DFT results

crystal; system; theory; remark; result
Si(NHSiH3)(NH2)2-NH2 + HF reaction in water (Si–N bond breaking, silicon nitride cluster model); 3 extra explicit H2O, [etchant] = 1 M, associative pathway; r2SCAN-D4/SMD//B3LYP-D4; this method missed its lab check; "Gibbs energy of the reactant complex relative to the separated reactants (25 °C) -5.4 kJ/mol; Gibbs energy of the first transition state relative to the separated reactants (Si-F forms, 25 °C) 6.1 kJ/mol; Gibbs energy of the intermediate relative to the separated reactants (adduct, 25 °C) -52.4 kJ/mol; Gibbs energy of the second transition state relative to the separated reactants (Si-N breaks, 25 °C) -32.6 kJ/mol; Gibbs energy of the product complex relative to the separated reactants (25 °C) -102.2 kJ/mol"
aqueous oxidation of the Si-H bond of Si(SiH3)(NH2)(OH)-H (a cluster model of silicon with nitrogen) by peracetic acid; stepwise oxidation mechanism, 3 additional explicit waters, etchant concentration 1 mol/L; ωB97M-V/C-PCM//B3LYP-D4; this method missed its lab check; "Gibbs energy of the reactant complex relative to the separated reactants (25 °C) 36.0 kJ/mol; Gibbs energy of the first transition state relative to the separated reactants (Si-O forms, 25 °C) 40.1 kJ/mol; Gibbs energy of the intermediate relative to the separated reactants (adduct, 25 °C) -8.1 kJ/mol; Gibbs energy of the second transition state relative to the separated reactants (H-O forms, Si-H breaks and O-O breaks, 25 °C) 51.4 kJ/mol; Gibbs energy of the product complex relative to the separated reactants (25 °C) -453.9 kJ/mol"
Si-Si dimer bond cleavage by aqueous OH⁻ at SiF-Si in the H-terminated nine-atom Si(100) cage cluster model of silicon; 3 extra explicit H2O, [etchant] = 1 M, associative pathway; r2SCAN-D4/SMD//B3LYP-D4; this method missed its lab check; "Gibbs energy of the reactant complex relative to the separated reactants (25 °C) 30.7 kJ/mol; Gibbs energy of the first transition state relative to the separated reactants (Si-O forms and H transfer, 25 °C) 32.8 kJ/mol; Gibbs energy of the first intermediate relative to the separated reactants (adduct, 25 °C) -27.0 kJ/mol; Gibbs energy of the second transition state relative to the separated reactants (Si-Si breaks, 25 °C) -13.4 kJ/mol; Gibbs energy of the second intermediate relative to the separated reactants (with the bond broken and a new group on the center, 25 °C) -32.0 kJ/mol; Gibbs energy of the third transition state relative to the separated reactants (H transfer, 25 °C) -31.3 kJ/mol"
Ge–O bond cleavage in GeF3-OGe(OH)3 (a cluster model of GeO2) by HF in aqueous solution; 3 extra explicit H2O, [etchant] = 1 M, associative pathway; PBE0-D3(BJ)/SMD//B3LYP-D4; this method missed its lab check; "Gibbs energy of the reactant complex relative to the separated reactants (25 °C) 13.9 kJ/mol; Gibbs energy of the first intermediate relative to the separated reactants (adduct, 25 °C) -37.4 kJ/mol; Gibbs energy of the second transition state relative to the separated reactants (Ge-O forms, 25 °C) -18.9 kJ/mol; Gibbs energy of the second intermediate relative to the separated reactants (adduct, 25 °C) -35.4 kJ/mol; Gibbs energy of the third intermediate relative to the separated reactants (adduct, 25 °C) -40.9 kJ/mol; Gibbs energy of the fourth intermediate relative to the separated reactants (adduct, 25 °C) -30.9 kJ/mol"
aqueous cleavage of the Sn-O bond of Sn(OH)3-OZn(OH)(H2O)2 (a cluster model of an oxide of In, Ga, Zn or Sn, such as IGZO or ITO) by H3PO4; microsolvated by 3 extra waters, 1 mol/L etchant, metal binds the entering ligand first; LC-ωPBE-D3(BJ)/SMD//B3LYP-D4; "this method missed its lab check; includes the metal's uptake of water; the metal may hold too few waters; forms with a further bridge, which can be much lower, were left out"; "Gibbs energy of the reactant complex relative to the separated reactants (25 °C) -110.4 kJ/mol; Gibbs energy of the first intermediate relative to the separated reactants (with the bond whole and a new group other than water on the metal, 25 °C) -142.9 kJ/mol; Gibbs energy of the second intermediate relative to the separated reactants (with the bond whole and a new group other than water on the metal, 25 °C) -111.9 kJ/mol; Gibbs energy of the third transition state relative to the separated reactants (Sn-O breaks, 25 °C) -96.5 kJ/mol; Gibbs energy of the product complex relative to the separated reactants (25 °C) -104.0 kJ/mol"
the aqueous cleavage of the Si-O bond of Si(OSiH3)2(CH3)-OSiH3 (a cluster model of a low-k organosilicate) by HF with H3PO4; 3 further explicit waters, etchant at 1 mol/L, its parts already together, associative path; LC-ωPBE-D3(BJ)/SMD//B3LYP-D4; this method missed its lab check; "Gibbs energy of the reactant complex relative to the separated reactants (25 °C) 29.8 kJ/mol; Gibbs energy of the first transition state relative to the separated reactants (Si-F forms and H transfer, 25 °C) 75.8 kJ/mol; Gibbs energy of the first intermediate relative to the separated reactants (adduct, 25 °C) 64.4 kJ/mol; Gibbs energy of the second intermediate relative to the separated reactants (adduct, 25 °C) 52.1 kJ/mol; Gibbs energy of the third transition state relative to the separated reactants (Si-O breaks, 25 °C) 55.0 kJ/mol; Gibbs energy of the product complex relative to the separated reactants (25 °C) 23.6 kJ/mol"
the aqueous cleavage of the Si-N bond of SiCl(OH)2-NHSiH3 (a cluster model of nitride with leftover Cl) by water (helped by H3PO4); 3 further explicit waters, etchant at 1 mol/L, associative path; PBE0-D3(BJ)/SMD//B3LYP-D4; this method missed its lab check; "Gibbs energy of the reactant complex relative to the separated reactants (25 °C) 7.9 kJ/mol; Gibbs energy of the first transition state relative to the separated reactants (Si-O forms, 25 °C) 45.0 kJ/mol; Gibbs energy of the first intermediate relative to the separated reactants (adduct, 25 °C) 33.0 kJ/mol; Gibbs energy of the second transition state relative to the separated reactants (2 H transfers, 25 °C) 39.3 kJ/mol; Gibbs energy of the second intermediate relative to the separated reactants (adduct, 25 °C) -4.5 kJ/mol; Gibbs energy of the third transition state relative to the separated reactants (Si-N breaks, 25 °C) 17.7 kJ/mol"
aqueous cleavage of the B-N bond of B(OH)2-NHB(NH2)2 (a cluster model of boron nitride) by acid hydrolysis with H3O⁺; 3 extra explicit H2O, [etchant] = 1 M, associative pathway; LC-ωPBE-D3(BJ)/SMD//B3LYP-D4; this method missed its lab check; "Gibbs energy of the reactant complex relative to the separated reactants (25 °C) -6.7 kJ/mol; Gibbs energy of the first transition state relative to the separated reactants (B-O forms, 25 °C) 39.3 kJ/mol; Gibbs energy of the first intermediate relative to the separated reactants (adduct, 25 °C) 10.5 kJ/mol; Gibbs energy of the second transition state relative to the separated reactants (H transfer, 25 °C) 14.9 kJ/mol; Gibbs energy of the second intermediate relative to the separated reactants (adduct, 25 °C) 12.6 kJ/mol; Gibbs energy of the product complex relative to the separated reactants (25 °C) -29.7 kJ/mol"
H3PO4 attack on Ge(OH)3-F with Ge–F cleavage in water; 3 extra explicit H2O, [etchant] = 1 M, associative pathway; ωB97M-V/C-PCM//B3LYP-D4; this method missed its lab check; "Gibbs energy of the reactant complex relative to the separated reactants (25 °C) 8.2 kJ/mol; Gibbs energy of the first transition state relative to the separated reactants (Ge-O forms and 2 H transfers, 25 °C) 26.3 kJ/mol; Gibbs energy of the intermediate relative to the separated reactants (adduct, 25 °C) -8.7 kJ/mol; Gibbs energy of the second transition state relative to the separated reactants (Ge-F breaks and H transfer, 25 °C) 32.1 kJ/mol; Gibbs energy of the product complex relative to the separated reactants (25 °C) 33.6 kJ/mol"
aqueous cleavage of the Ge-O bond of GeH(GeH3)2-OH (a cluster model of germanium) by F⁻; 3 extra explicit H2O, [etchant] = 1 M, associative pathway; r2SCAN-D4/SMD//B3LYP-D4; this method missed its lab check; "Gibbs energy of the reactant complex relative to the separated reactants (25 °C) 20.7 kJ/mol; Gibbs energy of the first intermediate relative to the separated reactants (adduct, 25 °C) 43.7 kJ/mol; Gibbs energy of the second intermediate relative to the separated reactants (adduct, 25 °C) 71.2 kJ/mol; Gibbs energy of the product complex relative to the separated reactants (25 °C) 43.9 kJ/mol"
the aqueous cleavage of the Al-Sb bond of Al(OH)2(H2O)-SbH2 (a cluster model of AlSb) by water; 3 further explicit waters, in pure water, hydrolysis; LC-ωPBE-D3(BJ)/SMD//B3LYP-D4; "this method missed its lab check; includes the metal's uptake of water; the metal may hold too few waters"; "Gibbs energy of the reactant complex relative to the separated reactants (25 °C) -13.0 kJ/mol; Gibbs energy of the first transition state relative to the separated reactants (Al-Sb breaks, 25 °C) 16.7 kJ/mol; Gibbs energy of the intermediate relative to the separated reactants (with the bond broken and no new group other than water on the metal, 25 °C) 8.1 kJ/mol; Gibbs energy of the second transition state relative to the separated reactants (H transfer, 25 °C) 11.3 kJ/mol; Gibbs energy of the product complex relative to the separated reactants (25 °C) -72.3 kJ/mol"
aqueous oxidation of the Si-Si bond of SiH(OH)-SiH2 in the ring SiH(OH)(SiH2)4 (a cluster model of amorphous silicon) by peracetic acid; stepwise oxidation mechanism, 3 additional explicit waters, etchant concentration 1 mol/L; r2SCAN-D4/SMD//B3LYP-D4; this method missed its lab check; "Gibbs energy of the reactant complex relative to the separated reactants (25 °C) 14.5 kJ/mol; Gibbs energy of the first transition state relative to the separated reactants (Si-O forms, 25 °C) 68.7 kJ/mol; Gibbs energy of the intermediate relative to the separated reactants (adduct, 25 °C) 53.0 kJ/mol; Gibbs energy of the second transition state relative to the separated reactants (Si-O forms, Si-Si breaks and O-O breaks, 25 °C) 40.8 kJ/mol; Gibbs energy of the product complex relative to the separated reactants (25 °C) -495.7 kJ/mol"
aqueous cleavage of the Si-B bond of SiH2(OH)-BH3⁻ (a cluster model of boron-doped silicon) by water; pure water, 3 explicit water molecules added, direct reaction, no adduct formed; r2SCAN-D4/SMD//B3LYP-D4; this method missed its lab check; "Gibbs energy of the reactant complex relative to the separated reactants (25 °C) 10.4 kJ/mol; Gibbs energy of the first transition state relative to the separated reactants (H transfer, 25 °C) 118.2 kJ/mol; Gibbs energy of the intermediate relative to the separated reactants (with the bond whole, 25 °C) 33.7 kJ/mol; Gibbs energy of the second transition state relative to the separated reactants (Si-O forms and Si-B breaks, 25 °C) 45.6 kJ/mol; Gibbs energy of the product complex relative to the separated reactants (25 °C) -84.4 kJ/mol"
the aqueous cleavage of the Ga-N bond of Ga(OH)2(H2O)-NH2 (a cluster model of GaN) by HBr; 3 further explicit waters, etchant at 1 mol/L, its parts already together, a path on which the metal first binds the new group; ωB97M-V/C-PCM//B3LYP-D4; "this method missed its lab check; includes the metal's uptake of water; the metal may hold too few waters"; "Gibbs energy of the reactant complex relative to the separated reactants (25 °C) -25.0 kJ/mol; Gibbs energy of the first transition state relative to the separated reactants (Ga-Br forms, 25 °C) -27.1 kJ/mol; Gibbs energy of the intermediate relative to the separated reactants (with the bond whole and a new group other than water on the metal, 25 °C) -34.1 kJ/mol; Gibbs energy of the second transition state relative to the separated reactants (Ga-N breaks, 25 °C) 0.2 kJ/mol; Gibbs energy of the product complex relative to the separated reactants (25 °C) -46.8 kJ/mol"
Ge-Ge bond cleavage in GeHF2-GeH3 (a cluster model of germanium) by HF2⁻ in aqueous solution; 3 extra explicit H2O, [etchant] = 1 M, associative pathway; ωB97M-V/SMD//B3LYP-D4; this method missed its lab check; "Gibbs energy of the reactant complex relative to the separated reactants (25 °C) 19.8 kJ/mol; Gibbs energy of the first intermediate relative to the separated reactants (adduct, 25 °C) 11.3 kJ/mol; Gibbs energy of the second intermediate relative to the separated reactants (adduct, 25 °C) 60.6 kJ/mol; Gibbs energy of the third transition state relative to the separated reactants (Ge-Ge breaks, 25 °C) 133.7 kJ/mol; Gibbs energy of the third intermediate relative to the separated reactants (with the bond broken and a new group on the center, 25 °C) 107.6 kJ/mol; Gibbs energy of the fourth transition state relative to the separated reactants (2 H transfers, 25 °C) 114.9 kJ/mol"
the aqueous cleavage of the Si-O bond of SiF2-O in the ring SiF2O(SiH2O) (a cluster model of strained SiO2) by acid hydrolysis with H3O⁺; 3 further explicit waters, etchant at 1 mol/L, associative path; PBE0-D3(BJ)/SMD//B3LYP-D4; "this method missed its lab check; probably too high, as the hydronium must stay beside the bond"; "Gibbs energy of the reactant complex relative to the separated reactants (25 °C) 31.7 kJ/mol; Gibbs energy of the intermediate relative to the separated reactants (adduct, 25 °C) -3.3 kJ/mol; Gibbs energy of the product complex relative to the separated reactants (25 °C) -80.0 kJ/mol"
Ge–O bond-breaking reaction in the etching of GeO2 by aqueous HF2⁻ with NH4⁺, modeled by the Ge(OH)3-OGe(OH)3 cluster; associative route in 1 M pre-associated etchant with 3 extra explicit solvent waters; ωB97M-V/C-PCM//B3LYP-D4; this method missed its lab check; "Gibbs energy of the reactant complex relative to the separated reactants (25 °C) 21.0 kJ/mol; Gibbs energy of the first transition state relative to the separated reactants (Ge-F forms, 25 °C) 14.8 kJ/mol; Gibbs energy of the first intermediate relative to the separated reactants (adduct, 25 °C) -4.1 kJ/mol; Gibbs energy of the second intermediate relative to the separated reactants (adduct, 25 °C) 0.6 kJ/mol; Gibbs energy of the third transition state relative to the separated reactants (Ge-O breaks, 25 °C) 13.1 kJ/mol; Gibbs energy of the product complex relative to the separated reactants (25 °C) 16.9 kJ/mol"
aqueous cleavage of the Si-O bond of SiH2(OSiH3)-OSiH3 (a cluster model of hydrogen silsesquioxane) by water (helped by H3PO4); 3 extra explicit H2O, [etchant] = 1 M, associative pathway; ωB97M-V/C-PCM//B3LYP-D4; this method missed its lab check; "Gibbs energy of the reactant complex relative to the separated reactants (25 °C) 42.1 kJ/mol; Gibbs energy of the first transition state relative to the separated reactants (Si-O forms and 3 H transfers, 25 °C) 87.2 kJ/mol; Gibbs energy of the intermediate relative to the separated reactants (adduct, 25 °C) 79.1 kJ/mol; Gibbs energy of the product complex relative to the separated reactants (25 °C) 39.0 kJ/mol"
oxidation of the SiGe model compound SiH(GeH3)2–H at the Si–H bond with HO2⁻ in aqueous solution; stepwise oxidation mechanism, 3 additional explicit waters, etchant concentration 1 mol/L; ωB97M-V/C-PCM//B3LYP-D4; this method missed its lab check; "Gibbs energy of the reactant complex relative to the separated reactants (25 °C) 30.8 kJ/mol; Gibbs energy of the first transition state relative to the separated reactants (Si-O forms, 25 °C) 24.1 kJ/mol; Gibbs energy of the intermediate relative to the separated reactants (adduct, 25 °C) 5.9 kJ/mol; Gibbs energy of the second transition state relative to the separated reactants (H-O forms, Si-H breaks, O-O breaks and H transfer, 25 °C) 78.8 kJ/mol; Gibbs energy of the product complex relative to the separated reactants (25 °C) -414.5 kJ/mol"
Si(OH)3-NHSiF3 + HF reaction in water (Si–N bond breaking, silicon nitride cluster model); 3 extra explicit H2O, [etchant] = 1 M, associative pathway; ωB97M-V/SMD//B3LYP-D4; this method missed its lab check; "Gibbs energy of the reactant complex relative to the separated reactants (25 °C) 19.2 kJ/mol; Gibbs energy of the first transition state relative to the separated reactants (Si-F forms and 2 H transfers, 25 °C) 56.6 kJ/mol; Gibbs energy of the first intermediate relative to the separated reactants (adduct, 25 °C) 20.1 kJ/mol; Gibbs energy of the second transition state relative to the separated reactants (H transfer, 25 °C) 43.5 kJ/mol; Gibbs energy of the second intermediate relative to the separated reactants (adduct, 25 °C) 8.6 kJ/mol; Gibbs energy of the product complex relative to the separated reactants (25 °C) -31.0 kJ/mol"
aqueous cleavage of the Si-H bond of Si(OSiH3)(SiH3)(OH)-H (a cluster model of silicon with oxygen) by F⁻; 3 extra explicit H2O, [etchant] = 1 M, associative pathway; DLPNO-CCSD(T)/CBS//B3LYP-D4 plus ωB97M-V/SMD solvation; this method missed its lab check; "Gibbs energy of the reactant complex relative to the separated reactants (25 °C) 28.7 kJ/mol; Gibbs energy of the first transition state relative to the separated reactants (Si-F forms, 25 °C) 43.1 kJ/mol; Gibbs energy of the intermediate relative to the separated reactants (adduct, 25 °C) 26.5 kJ/mol; Gibbs energy of the second transition state relative to the separated reactants (Si-H breaks and 2 H transfers, 25 °C) 77.5 kJ/mol; Gibbs energy of the product complex relative to the separated reactants (25 °C) -73.3 kJ/mol"
Si(OH)F2-NHSiH3 + H3PO4 reaction in water (Si–N bond breaking, silicon nitride cluster model); 3 extra explicit H2O, [etchant] = 1 M, associative pathway; r2SCAN-D4/SMD//B3LYP-D4; this method missed its lab check; "Gibbs energy of the reactant complex relative to the separated reactants (25 °C) 12.1 kJ/mol; Gibbs energy of the first transition state relative to the separated reactants (Si-O forms, 25 °C) 24.1 kJ/mol; Gibbs energy of the first intermediate relative to the separated reactants (adduct, 25 °C) 10.8 kJ/mol; Gibbs energy of the second transition state relative to the separated reactants (H transfer, 25 °C) 19.7 kJ/mol; Gibbs energy of the second intermediate relative to the separated reactants (adduct, 25 °C) -2.1 kJ/mol; Gibbs energy of the product complex relative to the separated reactants (25 °C) -37.0 kJ/mol"
the aqueous cleavage of the Al-O bond of Al(OH)F(H2O)-OAl(OH)2(H2O) (a cluster model of Al2O3) by HF with H3O⁺; 3 further explicit waters, etchant at 1 mol/L, its parts already together, a path on which the metal first binds the new group; ωB97M-V/C-PCM//B3LYP-D4; "this method missed its lab check; includes the metal's uptake of water; the metal may hold too few waters; forms with a further bridge, which can be much lower, were left out"; "Gibbs energy of the reactant complex relative to the separated reactants (25 °C) -101.1 kJ/mol; Gibbs energy of the first transition state relative to the separated reactants (Al-F forms and H transfer, 25 °C) -52.1 kJ/mol; Gibbs energy of the intermediate relative to the separated reactants (with the bond whole and a new group other than water on the metal, 25 °C) -112.1 kJ/mol; Gibbs energy of the second transition state relative to the separated reactants (Al-O breaks, 25 °C) -51.3 kJ/mol; Gibbs energy of the product complex relative to the separated reactants (25 °C) -83.1 kJ/mol"
Ge–H bond cleavage in GeH3-H by HF2⁻ in aqueous solution; explicit solvation by 3 extra waters, 1 molar etchant, direct channel, not via an adduct; DLPNO-CCSD(T)/CBS//B3LYP-D4 plus ωB97M-V/SMD solvation; this method missed its lab check; "Gibbs energy of the reactant complex relative to the separated reactants (25 °C) 28.0 kJ/mol; Gibbs energy of the transition state relative to the separated reactants (Ge-F forms, Ge-H breaks and H transfer, 25 °C) 145.0 kJ/mol; Gibbs energy of the product complex relative to the separated reactants (25 °C) 22.9 kJ/mol"
Si–C bond cleavage in the SiC or SiCO cluster model Si(CH2SiH3)2(OH)-CH2SiH3 by HF in aqueous solution; with 3 extra water molecules treated explicitly, 1 mol L⁻¹ etchant, via a dissociative pathway; LC-ωPBE-D3(BJ)/SMD//B3LYP-D4; this method missed its lab check; "Gibbs energy of the reactant complex relative to the separated reactants (25 °C) 18.3 kJ/mol; Gibbs energy of the first transition state relative to the separated reactants (H transfer, 25 °C) 151.3 kJ/mol; Gibbs energy of the first intermediate relative to the separated reactants (with the bond whole, 25 °C) 149.5 kJ/mol; Gibbs energy of the second intermediate relative to the separated reactants (with the bond broken and nothing in its place, 25 °C) 124.3 kJ/mol; Gibbs energy of the product complex relative to the separated reactants (25 °C) -78.5 kJ/mol"
Si–C scission (cluster: SiF3-CH3, model for: low-k OSG, etchant: aq. OH⁻); no further explicit waters, etchant at 1 mol/L, associative path; ωB97M-V/SMD//B3LYP-D4; "this method missed its lab check; with so few waters the separated reactants lie too high, so the etchant seems too reactive"; "Gibbs energy of the reactant complex relative to the separated reactants (25 °C) 18.4 kJ/mol; Gibbs energy of the first transition state relative to the separated reactants (Si-O forms, 25 °C) 24.1 kJ/mol; Gibbs energy of the intermediate relative to the separated reactants (adduct, 25 °C) -100.0 kJ/mol; Gibbs energy of the second transition state relative to the separated reactants (Si-C breaks and H transfer, 25 °C) 52.4 kJ/mol; Gibbs energy of the product complex relative to the separated reactants (25 °C) -159.5 kJ/mol"
the aqueous cleavage of the Sb-O bond of Sb(OH)2-OSb(OH)2 (a cluster model of the native oxide of a III-V compound of Sb) by H3PO4; 3 further explicit waters, etchant at 1 mol/L, associative path; PBE0-D3(BJ)/SMD//B3LYP-D4; this method missed its lab check; "Gibbs energy of the reactant complex relative to the separated reactants (25 °C) 3.4 kJ/mol; Gibbs energy of the first transition state relative to the separated reactants (Sb-O forms and H transfer, 25 °C) 11.4 kJ/mol; Gibbs energy of the intermediate relative to the separated reactants (adduct, 25 °C) -2.0 kJ/mol; Gibbs energy of the product complex relative to the separated reactants (25 °C) 0.5 kJ/mol"
the aqueous cleavage of the Ta-O bond of TaO(OH)2-OTaO(OH)2 (a cluster model of Ta2O5) by OH⁻; 3 further explicit waters, etchant at 1 mol/L, hydrolysis; PBE0-D3(BJ)/SMD//B3LYP-D4; "this method missed its lab check; includes the metal's uptake of water; the metal may hold too few waters; forms with a further bridge, which can be much lower, were left out"; "Gibbs energy of the reactant complex relative to the separated reactants (25 °C) -100.5 kJ/mol; Gibbs energy of the transition state relative to the separated reactants (Ta-O breaks, 25 °C) -37.0 kJ/mol; Gibbs energy of the product complex relative to the separated reactants (25 °C) -51.5 kJ/mol"
the aqueous cleavage of the Si-Si bond of SiH(GeH3)2-SiH3 (a cluster model of SiGe) by water; 3 further explicit waters, in pure water, direct path with no adduct; LC-ωPBE-D3(BJ)/SMD//B3LYP-D4; this method missed its lab check; "Gibbs energy of the reactant complex relative to the separated reactants (25 °C) 18.7 kJ/mol; Gibbs energy of the first transition state relative to the separated reactants (Si-O forms, Si-Si breaks and H transfer, 25 °C) 161.0 kJ/mol; Gibbs energy of the intermediate relative to the separated reactants (with the bond broken and a new group on the center, 25 °C) 143.8 kJ/mol; Gibbs energy of the product complex relative to the separated reactants (25 °C) -28.7 kJ/mol"
the aqueous cleavage of the Si-H bond of Si(SiH3)2(OH)-H (a cluster model of silicon) by F⁻; 3 further explicit waters, etchant at 1 mol/L, associative path; PBE0-D3(BJ)/SMD//B3LYP-D4; this method missed its lab check; "Gibbs energy of the reactant complex relative to the separated reactants (25 °C) 18.8 kJ/mol; Gibbs energy of the first transition state relative to the separated reactants (Si-F forms, 25 °C) 49.2 kJ/mol; Gibbs energy of the intermediate relative to the separated reactants (adduct, 25 °C) 40.0 kJ/mol; Gibbs energy of the second transition state relative to the separated reactants (Si-H breaks and 2 H transfers, 25 °C) 77.3 kJ/mol; Gibbs energy of the product complex relative to the separated reactants (25 °C) -30.7 kJ/mol"
the aqueous cleavage of the Si-N bond of Si(OH)3-NHCH3 (a cluster model of SiCN) by acid hydrolysis with H3O⁺; 3 further explicit waters, etchant at 1 mol/L, associative path; r2SCAN-D4/SMD//B3LYP-D4; this method missed its lab check; "Gibbs energy of the reactant complex relative to the separated reactants (25 °C) -24.6 kJ/mol; Gibbs energy of the first transition state relative to the separated reactants (Si-O forms, 25 °C) -11.2 kJ/mol; Gibbs energy of the intermediate relative to the separated reactants (adduct, 25 °C) -22.4 kJ/mol; Gibbs energy of the second transition state relative to the separated reactants (Si-N breaks and H transfer, 25 °C) 6.4 kJ/mol; Gibbs energy of the product complex relative to the separated reactants (25 °C) -90.6 kJ/mol"
aqueous cleavage of the Si-O bond of Si(OH)2F-OSiH3 (a cluster model of SiO2) by water (helped by NH4⁺); 3 extra explicit H2O, [etchant] = 1 M, associative pathway; ωB97M-V/SMD//B3LYP-D4; this method missed its lab check; "Gibbs energy of the reactant complex relative to the separated reactants (25 °C) 16.8 kJ/mol; Gibbs energy of the first transition state relative to the separated reactants (Si-O forms, 25 °C) 48.9 kJ/mol; Gibbs energy of the first intermediate relative to the separated reactants (adduct, 25 °C) 39.4 kJ/mol; Gibbs energy of the second intermediate relative to the separated reactants (adduct, 25 °C) 57.4 kJ/mol; Gibbs energy of the third intermediate relative to the separated reactants (adduct, 25 °C) 54.2 kJ/mol; Gibbs energy of the fourth transition state relative to the separated reactants (Si-O breaks, 25 °C) 57.6 kJ/mol"